Computed values

Task: estimate the r²SCAN+U result for FeIrTa2O8 [Cmm2].
Answer: crystal density 9.03 g cm⁻³, ΔE vs. competing phases 51 meV per atom and Fermi-level density of states 0.11 per eV per atom

Q: What does r2SCAN meta-GGA give for BaMn₂P₂ [I4/mmm, tetragonal]?
A: The crystal density is 4.82 g cm⁻³, the ΔE vs. competing phases is -229 meV per atom and the atomization energy per atom is 4.11 eV per atom.

Task: estimate the r2SCAN meta-GGA result for Mn₆Ge [P1̄, triclinic].
Answer: crystal density 6.63 g cm⁻³, ΔE vs. competing phases 48 meV per atom, atomization energy per atom 3.37 eV per atom and Fermi-level density of states 0.71 per eV per atom

Task: estimate the r²SCAN+D3 result for Cs₃Pt [P6₃/mcm, hexagonal].
Answer: crystal density 3.27 g cm⁻³, ΔE vs. competing phases 116 meV per atom and Fermi-level density of states 0.49 per eV per atom

Task: estimate the r2SCAN meta-GGA result for Ba₂HfTaO₆ [Fm3̄m, cubic].
Answer: crystal density 8.58 g cm⁻³, atomization energy per atom 6.93 eV per atom and Fermi-level density of states 0.209 per eV per atom

Q: What does r2SCAN meta-GGA give for Pr₂Ge₂O₇ [Fd3̄m, cubic]?
A: The crystal density is 6.70 g cm⁻³ and the ΔE vs. competing phases is 105 meV per atom.

Task: estimate the r2SCAN meta-GGA result for NiZr2Te4 [Pm] (no spin).
Answer: crystal density 6.01 g cm⁻³, atomization energy per atom 4.51 eV per atom and Fermi-level density of states 0.059 per eV per atom

Q: What does r²SCAN+rVV10 give for SrSb₃S₃Br₅ [P1, triclinic]?
A: The crystal density is 4.63 g cm⁻³, the ΔE vs. competing phases is 62 meV per atom and the atomization energy per atom is 3.16 eV per atom.

Q: What does r2SCAN meta-GGA give for iron monoaluminide [P2₁/m, monoclinic]?
A: The crystal density is 5.41 g cm⁻³, the ΔE vs. competing phases is 24 meV per atom, the atomization energy per atom is 4.35 eV per atom and the Fermi-level density of states is 0.53 per eV per atom.
In experiments on FeAl (Pm-3m), the density is 5.56 g/cm³.

Q: What does r²SCAN+U+rVV10 give for copper(II) chromate [P1̄, triclinic]?
A: The crystal density is 4.06 g cm⁻³ and the ΔE vs. competing phases is 17 meV per atom.

Q: What does r2SCAN meta-GGA give for Zr₂CTe₂ [P3̄m1, trigonal]?
A: The crystal density is 6.55 g cm⁻³, the ΔE vs. competing phases is 139 meV per atom, the atomization energy per atom is 5.61 eV per atom and the Fermi-level density of states is 0.65 per eV per atom.

Q: What does r2SCAN meta-GGA give for Hf₅In₂B₈ [C2/m, monoclinic]?
A: The crystal density is 10.83 g cm⁻³, the ΔE vs. competing phases is 40 meV per atom, the atomization energy per atom is 6.61 eV per atom and the Fermi-level density of states is 0.21 per eV per atom.

Task: estimate the r²SCAN+rVV10 result for SrPbSnTeSe₂ [Cm, monoclinic] (spin-unpolarized).
Answer: crystal density 6.21 g cm⁻³ and atomization energy per atom 3.80 eV per atom

Q: What does r2SCAN meta-GGA give for Fe13Ga3 [Amm2]?
A: The crystal density is 8.02 g cm⁻³, the ΔE vs. competing phases is 15 meV per atom, the atomization energy per atom is 4.41 eV per atom and the Fermi-level density of states is 0.57 per eV per atom.

Q: What does r2SCAN meta-GGA give for ErScNi [Pm]?
A: The crystal density is 7.37 g cm⁻³, the ΔE vs. competing phases is 20 meV per atom and the Fermi-level density of states is 0.99 per eV per atom.

Task: estimate the r²SCAN+rVV10 result for ZnCoP₂S₆ [P2₁, monoclinic].
Answer: crystal density 3.24 g cm⁻³, ΔE vs. competing phases 39 meV per atom and atomization energy per atom 3.67 eV per atom